Crystal	Space group	Case	Method	Result
CdPd2	P6_3/mmc	-	WC	average DOS within approximately ±0.2 eV of the Fermi level 0.350 states/eV per atom
SnFe4C2Se	P-6m2	keeping the V4SnC2Se lattice	r²SCAN	average DOS within approximately ±0.2 eV of the Fermi level 0.640 states/eV per atom; spin polarisation of the electronic states near the Fermi level -35.29 %; maximum spin magnetic moment on a single atom 2.959 Bohr magnetons
famatinite Cu3SbS4	I-42m	-	PBEsol+D3	average DOS within approximately ±0.2 eV of the Fermi level 0.207 states/eV per atom
AgRh6Cr	P4/mmm	-	AM05	average DOS within approximately ±0.2 eV of the Fermi level 1.065 states/eV per atom; spin polarisation of the electronic states near the Fermi level 11.67 %; maximum spin magnetic moment on a single atom 0.733 Bohr magnetons
Al2Mn3Si	Cmmm	-	HSEsol	average DOS within approximately ±0.2 eV of the Fermi level 0.428 states/eV per atom; spin polarisation of the electronic states near the Fermi level -35.59 %; maximum spin magnetic moment on a single atom 3.215 Bohr magnetons
IrPtBaSi2	I-4m2	-	GGA-PBEsol	average DOS within approximately ±0.2 eV of the Fermi level 0.425 states/eV per atom
PdMoTiHf	P4mm	+1.2% (001) biaxial strain	HSE	average DOS within approximately ±0.2 eV of the Fermi level 0.486 states/eV per atom; mean carrier speed at the Fermi energy 5.450 10⁵ m/s
Pd2PtCd	P4/mmm	-	DFT-LDA	average DOS within approximately ±0.2 eV of the Fermi level 0.974 states/eV per atom; mean carrier speed at the Fermi energy 3.761 10⁵ m/s